First-principles data

Hf(NH2)(HF)F3 adsorbed on the Hf/N-terminated HfN(100) surface was studied in rev-vdW-DF2 (remark: some starts fell apart, so it may be short-lived), where its smallest bond length between Hf of the adsorbate and N of the surface equals 2.05 angstrom, its nearest-neighbor distance from adsorbate Hf to surface Hf equals 3.15 angstrom, its smallest bond length between F of the adsorbate and Hf of the surface equals 2.27 angstrom, its smallest bond length between N of the adsorbate and Hf of the surface equals 2.35 angstrom, its longest hafnium-fluorine bond length in the adsorbate equals 2.41 angstrom and its r(F–H) within the adsorbate equals 0.97 angstrom.

Si-Si scission by OH⁻(aq) (Si model cluster: Si(SiH3)F2-SiH3) (no additional explicit H2O molecules, 1 mol/L etchant, associative route) was studied in LC-ωPBE-D3(BJ)/SMD//B3LYP-D4 (remark: this method missed its lab check; with so few waters the separated reactants lie too high, so the etchant seems too reactive), where its Gibbs free energy of association of the separated reactants into the reactant complex at 25 °C equals 19.7 kJ/mol, its relative Gibbs energy of intermediate 1 (adduct, 25 °C, separated reactants = 0) equals -108.2 kJ/mol, its G(TS2) − G(separated reactants) for the Si–Si bond-breaking step at 25 °C equals -57.6 kJ/mol, its Gibbs free energy of the second intermediate (bond cleaved, new group on the central atom) relative to the separated reactants at 25 °C equals -71.9 kJ/mol and its Gibbs energy ΔG of the post-reactive complex relative to the reactants at infinite separation (25 °C) equals -173.8 kJ/mol.